First-principles data

At the r²SCAN level, TiMoN2 (titanium molybdenum nitride) (P-6) (+1.6% biaxial strain in the (0001) plane) shows a relative change in the (0001) interplanar spacing of -0.764 %.
According to GGA-PBEsol, GaN (gallium nitride) (+1.5% biaxial strain in the (0001) plane) has a relative change in the (0001) interplanar spacing of -0.711 %.
According to GGA-PBEsol, Na6PBi (P-6m2) (+0.75% biaxial strain in the (0001) plane) has a relative change in the (0001) interplanar spacing of -0.146 %.
According to GGA-PBEsol, Ta2WMo2C5 (tantalum tungsten molybdenum carbide) (P3m1) (+3% biaxial strain in the (0001) plane) has a relative change in the (0001) interplanar spacing of -1.077 %.
According to PBE+D3(BJ), MoSeTe (P3m1) (-1.5% biaxial strain in the (0001) plane) has a relative change in the (0001) interplanar spacing of 0.654 %.
According to GGA-PBEsol, the Fe-Pd compound FePd (P63/mmc) (-2% biaxial strain in the (0001) plane) has a relative change in the (0001) interplanar spacing of 1.449 %.
At the GGA-PBE level, Hg2SSe (P3m1) (-3% biaxial strain in the (0001) plane) shows a relative change in the (0001) interplanar spacing of 2.514 %.
According to GGA-PBEsol, Zr4HfO10 (R-3m) (+1% biaxial strain in the (0001) plane) has a relative change in the (0001) interplanar spacing of -1.196 %.
At the LDA level, ScIn4GaN6 (scandium indium gallium nitride) (P3m1) (+0.5% biaxial strain in the (0001) plane) shows a relative change in the (0001) interplanar spacing of -0.475 %.
According to GGA-PBE, C2Si (P3m1) (-1.2% biaxial strain in the (0001) plane) has a relative change in the (0001) interplanar spacing of 0.247 %.
According to GGA-PBEsol, Ga3AlP3As (R3m) (+1% biaxial strain in the (0001) plane) has a relative change in the (0001) interplanar spacing of -0.471 %.
At the GGA-PBEsol level, HgZn2SeTe2 (P3m1) (-2.4% biaxial strain in the (0001) plane) shows a relative change in the (0001) interplanar spacing of 1.782 %.
At the GGA-PBEsol level, GaAlAs2 (gallium aluminum arsenide) (P3m1) (+0.75% biaxial strain in the (0001) plane) shows a relative change in the (0001) interplanar spacing of -0.337 %.
At the PBE+D3(BJ) level, NbMoS4 (niobium molybdenum sulfide) (P-6m2) (+3% biaxial strain in the (0001) plane) shows a relative change in the (0001) interplanar spacing of -0.685 %.
According to GGA-PBEsol, CdZn3S4 (cadmium zinc sulfide) (P3m1) (-1.5% biaxial strain in the (0001) plane) has a relative change in the (0001) interplanar spacing of 1.044 %.
According to PBE+D3(BJ), Bi2Te3 (bismuth telluride) (R-3m) (+0.75% biaxial strain in the (0001) plane) has a relative change in the (0001) interplanar spacing of -0.813 %.
At the GGA-PBE level, MgZn2O3 (P3m1) (-1.5% biaxial strain in the (0001) plane) shows a relative change in the (0001) interplanar spacing of 1.420 %.
At the GGA-PBE level, HgZnTe2 (P3m1) (-1.5% biaxial strain in the (0001) plane) shows a relative change in the (0001) interplanar spacing of 0.914 %.
At the GGA-PBEsol level, the Nb-W-Co compound NbWCo6 (P-6m2) (+2.4% biaxial strain in the (0001) plane) shows a relative change in the (0001) interplanar spacing of -1.478 %.
According to PBE+D3(BJ), In2SeS (P-6m2) (+1.6% biaxial strain in the (0001) plane) has a relative change in the (0001) interplanar spacing of -1.141 %.
According to GGA-PBEsol, delta-WN (-1.6% biaxial strain in the (0001) plane) has a relative change in the (0001) interplanar spacing of 1.111 %.
According to GGA-PBEsol, InGa4YN6 (indium gallium yttrium nitride) (P3m1) (-0.5% biaxial strain in the (0001) plane) has a relative change in the (0001) interplanar spacing of 0.304 %.
At the GGA-PBEsol level, Ti3Co3Ge2Si (P-6) (-1% biaxial strain in the (0001) plane) shows a relative change in the (0001) interplanar spacing of 1.003 %.
According to PBE+D3(BJ), HfSSe (P3m1) (-3.6% biaxial strain in the (0001) plane) has a relative change in the (0001) interplanar spacing of 1.254 %.
According to GGA-PBEsol, MgCd3Zn2Te6 (P3m1) (+1% biaxial strain in the (0001) plane) has a relative change in the (0001) interplanar spacing of -0.714 %.
At the GGA-PBEsol level, PbSi7C8 (R3m) (+0.5% biaxial strain in the (0001) plane) shows a relative change in the (0001) interplanar spacing of -0.124 %.
According to r²SCAN, TaNb2N3 (P-6m2) (-1.5% biaxial strain in the (0001) plane) has a relative change in the (0001) interplanar spacing of 0.545 %.
At the r²SCAN level, WC (P63mc) (-1% biaxial strain in the (0001) plane) shows a relative change in the (0001) interplanar spacing of 1.029 %.
According to rVV10, WMoS2Te2 (P-6m2) (-0.8% biaxial strain in the (0001) plane) has a relative change in the (0001) interplanar spacing of 0.434 %.
According to GGA-PBEsol, RuCo2Ni2Si10 (ruthenium cobalt nickel silicide) (R-3m) (+1% biaxial strain in the (0001) plane) has a relative change in the (0001) interplanar spacing of -0.702 %.
According to rVV10, Mo2S2SeTe (P3m1) (+1% biaxial strain in the (0001) plane) has a relative change in the (0001) interplanar spacing of -0.481 %.
According to rVV10, FeBr3 (iron bromide) (R-3) (+2.4% biaxial strain in the (0001) plane) has a relative change in the (0001) interplanar spacing of -1.246 %.